First-principles data

Task: estimate the HSE06 hybrid DFT result for W_Zn-H complex near the a-HfO₂/a-InGaZn₄O₇ interface (0.3 Å from interface 1 on the amorphous HfO₂ side) (remark: one site in one model).
Answer: M_tot (spin) for charge state +3 0.00 μ_B

Task: estimate the r2SCAN meta-GGA result for the Y_La-Oᵢ associate in A-type La₂O₃ (charge +2, at a 4-fold site of O, C1 symmetry, local vibrational mode: the highest of 2) (remark: its lab check passed, but had no case like this; the structure may be metastable in r2SCAN).
Answer: ¹⁶O → ¹⁸O isotope shift of the harmonic frequency (both defect O atoms substituted) -25.6 cm-1

Q: What does r²SCAN ΔSCF on r²SCAN+rVV10 geometries give for a surface Ta atom (bonded to H and 5 N; 0.7 Å below the adsorbate-free surface's top heavy atom; one of 2 alike) beside intact adsorbed B2H6 on bare cubic TaN(100), distorted (coverage 0.65 per nm²) (remark: its lab check passed, but had no case like this; the thin slab distorts; the surface is metastable, as it has a lower form; the slab is probably too thin, so it may be 0.4 eV off; its calibration, in a metal, may not carry over; at best metastable, as a reacted form is lower)?
A: The Ta 4f7/2 binding energy (referenced to the Fermi level, calibrated to one measured line) is 23.85 eV.

Q: What does HSE06 ΔSCF on r²SCAN geometries give for the nearest metal to an H on metal at interstitial H (charge -1) in indium zinc oxide (amorphous, 1 In per 2 Zn) (remark: not checked against measurements; a learned potential made the glass; some sites may ionize in a larger cell; some sites aren't minima in HSE06; some sites include a lasting rearrangement of the glass; most sites probably have a lower form)?
A: The Zn 2p ΔBE spread (1σ over the 24 selected sites that are Zn) is 0.23 eV.

Q: What does rev-vdW-DF2 give for atomic F on the stepped Ir(211) surface (the most weakly bound atom of an adsorbed layer of 9.6 F atoms/nm² (7 per cell), with the others left on the surface, most stable site)?
A: The lowest of the three vibrational frequencies of F (host atoms fixed) is 104 cm-1, the median of the three fluorine vibration frequencies in the rigid-lattice approximation is 144 cm-1 and the largest of the three fluorine vibration frequencies in the rigid-lattice approximation is 537 cm-1.

Task: estimate the r²SCAN+rVV10 result for a C atom (in a molecule with no bond to the surface; bonded to 3 H and N; one of 4 alike) of intact adsorbed Hf(NEtMe)4 on SiO₂(101) (α-cristobalite, OSiMe3: 2.4 nm⁻², OH: 2.4 nm⁻²) (coverage 0.61 × 10¹⁴ cm⁻²) (remark: one of several forms of this termination).
Answer: length of the shortest carbon–hydrogen bond 1.09 Å, d_max(C–H) 1.10 Å, bond length d(C-N) 1.45 Å and vertical distance above the highest heavy atom of the adsorbate-free surface 3.0 Å

Q: What does HSE06 ΔSCF give for a Zn atom (bonded to 4 O at 1.94 to 2.09 Å; 4.7 Å from the defect's centre; 0.5 Å into the amorphous InGa3Zn2O8 from the interface) at an O vacancy with added H (charge +3; 4.2 Å into the amorphous InGa3Zn2O8 from the interface) in a stack of amorphous InGa₃Zn₂O₈ capped with amorphous HfO₂ (remark: atoms' shifts narrowly missed their lab check; one small model of the interface; includes a wider rearrangement of the stack; atoms move off their sites; the passivant doesn't stay bonded at the defect)?
A: The Zn 2p BE shift vs. the same atom without the defect is 0.27 eV.

Q: What does RPBE ΔSCF on r²SCAN+rVV10 geometries give for an N atom (bonded to 3 C, and to Cu of the surface) of intact adsorbed (3-dimethylaminopropyl)dimethylindium on clean Cu(111) surface (coverage 1.14 × 10¹⁴ cm⁻²) (remark: not checked against measurements; partly dissociated, with a bond stretched by over 18%; at best metastable, as a reacted form is lower)?
A: The core-level N 1s binding-energy shift (relative to N bonded to 3 C and In in gaseous InMe2(dmp), after adding the adsorbate-free surface's work function) is -1.24 eV.

Q: What does RPBE-D3(0) on r²SCAN+rVV10 geometries give for one Si atom on free-standing monolayer h-BN with a divacancy (remark: barely checked against measurements)?
A: The binding energy Eb at the lowest-energy site (with respect to the isolated atom, positive for binding) is 8.30 eV.

Task: estimate the r²SCAN+rVV10//rev-vdW-DF2 result for adsorbed CH₃ on Mo(321) with preadsorbed (CH₃)₃CN at 3.0 per nm² (simulation cell of 1.67 nm² in the surface plane) (remark: the same calculation in rev-vdW-DF2 missed its lab check on clean surfaces; the layer has a lower arrangement that the search missed; the search may have missed a lower arrangement of the layer; the clean surface was searched harder than the layer; the clean surface's cell may differ in width).
Answer: adsorption energy relative to that on the clean surface (positive = destabilized) 0.12 eV

Q: What does r2SCAN meta-GGA give for an ordered alloy with Al substituting for 1 of 16 Ru atoms in Ru in #194 (cell formula Ru₁₅Al, SG P6̄m2, charge 0, tensile axis [0001], other σij = 0) (remark: run without spin, though a magnetic state lies lower at the highest stress)?
A: The length of the most stretched Ru–Ru bond at 0% tensile strain is 2.636 Å, the length of the most stretched Ru–Ru bond at 1% tensile strain is 2.652 Å, the length of the most stretched Ru–Ru bond at 2.5% tensile strain is 2.678 Å, the length of the most stretched Ru–Ru bond at 5% tensile strain is 2.727 Å, the length of the most stretched Ru–Ru bond at 7.5% tensile strain is 2.785 Å and the length of the most stretched Ru–Ru bond at 10% tensile strain is 2.907 Å.

Q: What does r2SCAN meta-GGA give for interstitial H in amorphous Ga-Sn-Zn oxide (Ga:Sn:Zn = 1:2:4) (charge +1, as a hydroxyl whose O is bonded to Sn at 2.00 Å, Zn at 2.07 Å, with the next O 1.75 Å from H) (remark: a learned potential made the glass; this method's wavenumbers just missed their lab check)?
A: The O-H stretching frequency in the harmonic approximation is 3188 cm-1, the d(O–H) is 0.991 Å and the net atomic charge of H from Bader analysis is 0.62 e.

Task: estimate the r2SCAN meta-GGA result for Mg on In's site next to Si on In's site in zinc-blende InP in F-43m (charge 0, Cs symmetry, local vibrational mode: the 11th highest of 12 found about its light atoms, in a phonon gap) (remark: its lab check passed, but had no case like this; further local modes may be missing).
Answer: ²⁸Si→³⁰Si isotope shift of the harmonic frequency for the defect's Si atom -0.7 cm-1 and Δω_harm (²⁴Mg → ²⁶Mg at the defect Mg) -2.0 cm-1

Task: estimate the HISS result for the As_Ga defect in beta-Ga₂O₃ in #12 (Ga site type: 4 × O at mean 1.84 Å, spin polarization 0 μB at q = +2 and 1 μB at q = +1) (remark: one charge is never the lowest (negative U); the host also self-traps holes; such values missed their lab check).
Answer: vertical luminescence energy for valence-band hole capture, initial defect charge +1 1.98 eV

Q: What does HSE06 hybrid DFT give for the Cd_Ga-Sn_Ga associate in alpha-GaN (energetically preferred configuration in each charge state) (remark: not checked against measurements)?
A: The minimum eigenvalue of the elastic dipole tensor P(q = +1), electron chemical potential at the VBM (positive for a defect that expands the host) is 13.5 eV, the intermediate principal component of the defect elastic dipole in charge state +1, Fermi energy at the valence-band maximum, positive for a defect that expands the host is 21.7 eV and the P1 in the +1 charge state for EF = Ev (elastic dipole principal values ordered P1 ≥ P2 ≥ P3, positive for dilatation of the crystal) is 22.4 eV.

Q: What does PBEsol on r²SCAN geometries give for K in solid solution in cubic Au in #225 (remark: the same calculation in r2SCAN missed its lab check on differences between solutes)?
A: The activation energy for vacancy-mediated diffusion at equilibrium, referenced to the most stable site is 0.88 eV.

Task: estimate the rev-vdW-DF2 result for an ordered monolayer of the thiol C6HF5S (R-SH → RS* + ½ H2, R = pentafluorophenyl) on bare Ag(111) (3.97 molecules per nm², 2 per cell) (remark: this kind of calculation missed its lab check; without the metal adatoms that real thiolates bind).
Answer: film thickness from the topmost atom of the uncoated substrate to the topmost atom of the monolayer, ignoring hydrogen 7.3 Å

Q: What does HSE06 hybrid DFT give for a Si dangling bond (backed by three Si) with added H near the interface of SiO2 on Si0.75Ge0.25(001) strained to Si (at a depth of 0.8 Å in the Si₀.₇₅Ge₀.₂₅ from interface 2) (remark: one site in one model; shallow levels aren't counted; a lower structure may be missing)?
A: The charge state stable throughout the band gap of Si₀.₇₅Ge₀.₂₅ is 0.00 e.

Q: What does r2SCAN meta-GGA give for the Ni_Hf defect in hafnon (HfSiO₄) (energetically preferred configuration in each charge state) (remark: not checked against measurements)?
A: The relaxation volume at charge -1, Fermi level at the top of the valence band is -2.5 Å^3 and the relaxation volume for q = -1, EF at the CBM is -6.5 Å^3.

Task: estimate the RPBE//rev-vdW-DF2 result for the reaction Co(tmeda)Cl2* → CoCl2* + tmeda* on Si-terminated CoSi2(111) precovered with 8.1 H per nm² (1.49 nm² cell, tmeda: tetramethylethylenediamine) (remark: an adsorbed state may be short-lived; it may split as it lands; the layer has a lower arrangement that the search missed).
Answer: activation barrier relative to the adsorbed reactant 0.51 eV

Task: estimate the r2SCAN meta-GGA result for an O atom (bonded to 2 Ga and 1 Zn; 3.02 Å from the defect) at interstitial H (charge -1; as H on metal; nearest metals Zn at 1.7 Å, Ga at 1.7 Å, Ga at 2.8 Å, Ga at 3.0 Å and Ga at 3.4 Å) in gallium zinc oxide (amorphous, 2 Ga per 1 Zn) (remark: such values missed their lab check; a learned potential made the glass; usually not the lowest form at this charge).
Answer: C_Q(¹⁷O) 4.94 MHz and quadrupolar asymmetry parameter ηQ 0.82

Task: estimate the r²SCAN on HSE06 geometries result for the Os_Hf defect in m-HfO₂ (charge +2, spin 1, about C1 symmetry, nucleus: O with 1 Os at 2.02 Å and 3 Hf at 2.23 to 2.35 Å, 2.02 Å from the atom with the most spin).
Answer: ¹⁷O quadrupole coupling constant -5.45 MHz and ∫(ρ↑ − ρ↓) dV over the atom's Voronoi cell 0.095 electrons

Task: estimate the ωB97M-V/C-PCM//B3LYP-D4 result for the aqueous cleavage of the Si-Si bond of SiH(OH)-SiH2 in the ring SiH(OH)(SiH2)5 (a cluster model of amorphous silicon) by OH⁻ (3 further explicit waters, etchant at 1 mol/L, associative path) (remark: this method missed its lab check).
Answer: reactant-complex free energy at 25 °C, referenced to the free reactants -14.8 kJ/mol, ΔG_TS1 relative to the sum of the isolated reactants (Si–O bond making, T = 25 °C) 32.3 kJ/mol, free energy of intermediate 1 (adduct) at 25 °C with respect to the separated reactants 1.9 kJ/mol, ΔG‡ of TS2 (Si–Si scission, 25 °C) measured from the separated reactants 3.2 kJ/mol, relative Gibbs energy ΔG of INT2 (bond cleaved, incoming group bound to the central atom, 25 °C, separated reactants as zero) -24.3 kJ/mol and free energy of the H-transfer transition state TS3 relative to the isolated reactants at 25 °C -12.3 kJ/mol

Q: What does G0W0@ωB97X-D3(BJ)//ωB97X-D3(BJ) give for gaseous SnBrI3 (name: bromotriiodotin) (remark: not checked against measurements)?
A: The electron binding energy of occupied level 2, numbered downward from the highest with degenerate levels taken together is 10.4 eV, the electron binding energy of occupied level 3, numbered downward from the highest with degenerate levels taken together is 11.0 eV, the electron binding energy of occupied level 4, numbered downward from the highest with degenerate levels taken together is 12.4 eV, the electron binding energy of occupied level 5, numbered downward from the highest with degenerate levels taken together is 12.6 eV, the electron binding energy of occupied level 6, numbered downward from the highest with degenerate levels taken together is 16.2 eV and the electron binding energy of occupied level 7, numbered downward from the highest with degenerate levels taken together is 21.4 eV.